First-principles data

Within HSE06, a neutral Al vacancy in tetragonal TiGaAl (#141) (pure-element reservoirs, 24-atom supercell) (remark: doubtful: it includes the strain energy of another functional's geometry) is found to have a defect formation energy of 2.13 eV.
Within PBEsol, Si substituting for As in KZnAs (P-6m2) (1 in 12) (remark: doubtful) is found to have a substitution energy of 1.69 eV.
Within HISS, the (110) surface of Cr3CN (Cmcm) (5.3 Å film) (remark: doubtful: it includes the strain energy of another functional's geometry) is found to have a surface energy of 2.36 J/m2.
Sb replacing Te in tetragonal Ga2S2Te (#109) (1 in every 8 substituted) was studied in DD-r²SCANH, where its calculated widest gap near the Fermi level equals 2.279 eV, its calculated gap between filled and empty levels equals 2.279 eV, its net spin moment of the cell equals 1 μB and its largest spin moment on one atom equals 0.555 μB.
Within r2SCAN, neutral Au at an interstitial site in monoclinic WAs2 (#12) (36-atom host supercell, W-rich regime) is found to have a defect formation energy of 4.86 eV.
Rh replacing Pb (6-fold site) in tetragonal Pb3O4 (#135) (1 in every 12 substituted) was studied in LDA, where its net spin moment of the cell equals 0.978 μB and its largest spin moment on one atom equals 0.491 μB.
As replacing Te (site 6 of 7) in monoclinic ordered WS0.25Te1.75 (#6) (1 in every 14 substituted) was studied in r²SCAN+rVV10 (remark: doubtful: the moment doesn't fit the electron count, so bands are partly filled on this k-mesh), where its calculated widest gap near the Fermi level equals 0.342 eV and its calculated gap between filled and empty levels equals 0.000 eV.
Within r2SCAN, a (110)-oriented orthorhombic La2RhSn4 surface (#38) (film thickness 8.1 Å) is found to have a work function of 3.56 eV.
Within PBEsol+DMFT, a (010)-oriented orthorhombic Co3Si surface (#63) (film thickness 11.0 Å) is found to have a calculated band gap of 0.00 eV. In experiments on bulk Co3Si (phase not stated), the band gap is 0 eV (metallic, no gap).
A two-dimensional structure of rhombohedral WSTe (#160) (4L) was studied in HSE06+D3, where its mean distance to the nearest neighbour equals 2.506 Å, its height between the outermost atoms equals 23.41 Å and its mean spacing of the layers equals 6.637 Å.
Within HSE06, Ni replacing Au in rhombohedral LaPdAuIn (#160) (1 in every 8 substituted) is found to have a substitution energy of 0.73 eV.
Within SOGGA, Sc substituting for Pd in Pd3In (Pm-3m) (1 in 24) is found to have a density of states within about 0.4 eV of the Fermi level of 0.570 states/eV per atom.
Within r2SCAN, a neutral Pd vacancy in tetragonal IrPt6Pd (#123) (pure-element reservoirs, 32-atom supercell) is found to have a defect formation energy of 0.90 eV.
Within HSE06, a neutral vanadium vacancy in hexagonal Ta4V3 (#191) (28 atoms per supercell) is found to have a density of states within about 0.4 eV of the Fermi level of 0.713 states/eV per atom.
Li replacing Au (next to 12 Pd) in monoclinic Pd8Au3 (#12) (1 in every 9 substituted) was studied in GAM (remark: doubtful: it includes the strain energy of another functional's geometry), where its substitution energy equals -0.19 eV.
Within WC, tetragonal Cs4TeHI (#107) (remark: doubtful) is found to have a hole mass (harmonic mean over directions) of 1.327 m_e.
orthorhombic V5Ru6Si (#65) was studied in N12, where its density of states within about 0.4 eV of the Fermi level equals 1.142 states/eV per atom.
a (11-20)-oriented rhombohedral MgSc2Hf surface (#166) (film thickness 11.1 Å) was studied in r²SCAN+SOC, where its density of states within about 0.2 eV of the Fermi level equals 1.225 states/eV per atom.
Ge replacing Si in tetragonal Ga2SiTe (#122) (1 in every 8 substituted) was studied in HSE06, where its substitution energy equals -0.18 eV.
Within PBEsol, rhombohedral Ta6TiC7 (#166) is found to have a density of states within about 0.4 eV of the Fermi level of 0.304 states/eV per atom.
Cu replacing W in scheelite-type BaWO4 (#88) (doped with 25% copper) was studied in mBJ (remark: doubtful), where its calculated widest gap near the Fermi level equals 1.871 eV.
Ag4AlInGa2S8 (C2/m) was studied in r2SCAN, where its density equals 4.767 g/cm³, its mean distance to the nearest neighbour equals 2.383 Å, its lattice constant a equals 30.00 Å, its lattice constant b equals 3.633 Å, its lattice constant c equals 6.329 Å and its β of the conventional cell equals 101.7 °.
Within MS0, a (100)-oriented tetragonal CaPdMnGe2 surface (#119) (film thickness 6.2 Å) (remark: doubtful: it includes the strain energy of another functional's geometry) is found to have a surface energy of 1.23 J/m2.
tetragonal Sc3RuAg2 (#123) was studied in PBEsol, where its lowest optical phonon at the zone centre (negative if imaginary) equals 77.51 cm⁻¹.